Calculations on a Ga atom (neighbours O at 1.84, 1.89, 1.96 and 2.04 Å; H at 1.69 Å; nearest metal In at 3.15 Å; 1.69 Å from the defect) at interstitial H (charge -1; as H on metal; nearest metals Ga at 1.7 Å, In at 2.0 Å, Ga at 2.6 Å, In at 3.6 Å and Ga at 3.7 Å) in amorphous In-Ga oxide (In:Ga = 3:1) with r2SCAN ΔSCF (remark: not checked against measurements; a learned potential made the glass; usually not the lowest form at this charge; without the cell's charged background, about 0.2 eV higher per unit of positive charge) yield a core-level Ga 2p binding-energy shift (relative to its element's mean in the defect-free film) of -0.35 eV.